Computed values

[MS-PBEl] (001)-oriented tetragonal SnTe₃ surface (P4/nmm), 12.9 Å thick layer (remark: doubtful): density of electronic states g(E) within roughly 0.2 eV on either side of the Fermi level = 0.521 states/eV per atom
[HSE06] trigonal Ta₂C (P3̄1m): density of electronic states g(E) within roughly 0.2 eV on either side of the Fermi level = 0.278 states/eV per atom
[r2SCAN] Ta8Rh, (110) film, about 14 Å thick, with V for the outermost Ta: density of electronic states g(E) within roughly 0.2 eV on either side of the Fermi level = 1.074 states/eV per atom, near-EF spin polarization = 7.25 %, maximum local spin moment = 2.455 μB
[PBEsol] PtCuAl4 (C2/m), (001) surface, 7.0 Å film: density of electronic states g(E) within roughly 0.2 eV on either side of the Fermi level = 0.424 states/eV per atom
[HSE06] (110)-oriented cubic WO₂ surface (Fm3̄m), 3.5 Å thick layer: density of electronic states g(E) within roughly 0.2 eV on either side of the Fermi level = 0.310 states/eV per atom
[r2SCAN] PdSe₂, (11-20) film, approximately 8 Å thick, with Pt on the outermost Pd sites: density of electronic states g(E) within roughly 0.2 eV on either side of the Fermi level = 0.565 states/eV per atom
[AM05] orthorhombic Cu₂Co₅ (Immm): density of electronic states g(E) within roughly 0.2 eV on either side of the Fermi level = 1.111 states/eV per atom, near-EF spin polarization = -70.60 %, maximum local spin moment = 1.591 μB
[HSE06] (112̄0)-oriented hexagonal WTaC₂ surface (P6̄m2), 7.4 Å thick layer: density of electronic states g(E) within roughly 0.2 eV on either side of the Fermi level = 0.373 states/eV per atom
[HSEsol] (100)-oriented tetragonal RhLaMgGe₂ surface (I4̄m2), 8.3 Å thick layer: density of electronic states g(E) within roughly 0.2 eV on either side of the Fermi level = 0.419 states/eV per atom
[LDA] (101)-oriented tetragonal Ag₂ScY₃ surface (P4/mmm), 13.6 Å thick layer: density of electronic states g(E) within roughly 0.2 eV on either side of the Fermi level = 1.330 states/eV per atom
[HSE12] (101̄0)-oriented trigonal AgPt₂Mg₆ surface (P3̄m1), 4.0 Å thick layer (remark: doubtful): density of electronic states g(E) within roughly 0.2 eV on either side of the Fermi level = 0.337 states/eV per atom
[r2SCAN] (001)-oriented tetragonal Au₂Ta₃ surface (I4/mmm), 7.6 Å thick layer: density of electronic states g(E) within roughly 0.2 eV on either side of the Fermi level = 0.961 states/eV per atom
[PBEsol+D3] (001)-oriented orthorhombic AuMg₂Ba surface (Cmcm), 12.6 Å thick layer: density of electronic states g(E) within roughly 0.2 eV on either side of the Fermi level = 0.618 states/eV per atom
[r2SCAN+SOC] BaSc2S3 (P-3m1), (11-20) surface, 3.8 Å film: density of electronic states g(E) within roughly 0.2 eV on either side of the Fermi level = 0.541 states/eV per atom
[WC] InCu₅Au₆, (001) film, ~13 Å slab cut parallel to {110} of the cubic parent structure, with Ag occupying the outermost Au sites: density of electronic states g(E) within roughly 0.2 eV on either side of the Fermi level = 0.276 states/eV per atom
[HSE06] (101)-oriented tetragonal RhNb₅Ta₄ surface (P4/mmm), 9.6 Å thick layer: density of electronic states g(E) within roughly 0.2 eV on either side of the Fermi level = 0.677 states/eV per atom
[LDA] (100)-oriented tetragonal Mn₂PuSi₂ surface (I4/mmm), 5.7 Å thick layer: density of electronic states g(E) within roughly 0.2 eV on either side of the Fermi level = 2.347 states/eV per atom, near-EF spin polarization = 63.57 %, maximum local spin moment = 4.868 μB
[r2SCAN] trigonal LaCa₄Sr₂ (P3m1): density of electronic states g(E) within roughly 0.2 eV on either side of the Fermi level = 1.376 states/eV per atom
[PBEsol] (110)-oriented tetragonal Pt₅MoV₄ surface (P4/mmm), 5.7 Å thick layer: density of electronic states g(E) within roughly 0.2 eV on either side of the Fermi level = 1.153 states/eV per atom
[PBEsol] orthorhombic In₂Ba₃Ge₂ (Immm): density of electronic states g(E) within roughly 0.2 eV on either side of the Fermi level = 0.476 states/eV per atom, G_VRH = 20.10 GPa, Young's modulus (Voigt–Reuss–Hill average) = 50.47 GPa, ν_VRH = 0.255, vL (polycrystal) = 3.298 km/s, transverse sound velocity vt of the polycrystalline aggregate = 1.890 km/s
[PBEsol] (110)-oriented cubic InZnNiTi surface (F4̄3m), 4.4 Å thick layer: density of electronic states g(E) within roughly 0.2 eV on either side of the Fermi level = 1.044 states/eV per atom
[PBEsol] CrPdAs (Pnma), (001) surface, 7.5 Å film: density of electronic states g(E) within roughly 0.2 eV on either side of the Fermi level = 0.520 states/eV per atom, near-EF spin polarization = 56.04 %
[PBEsol] hexagonal PtHf₆Se₂ (P6̄2m): density of electronic states g(E) within roughly 0.2 eV on either side of the Fermi level = 0.496 states/eV per atom, G_VRH = 60.29 GPa, Young's modulus (Voigt–Reuss–Hill average) = 158.6 GPa, C11 = 218.6 GPa, C12 = 99.27 GPa, C13 = 112.5 GPa
[PBEsol] (110)-oriented fluorite-type FeSi₂ surface, 9.4 Å thick layer: density of electronic states g(E) within roughly 0.2 eV on either side of the Fermi level = 0.740 states/eV per atom